vdW-DF3-opt1 predicts that CoIrAgAl3 (I4/mmm, No. 139) has a theoretical band gap of 0.00 eV.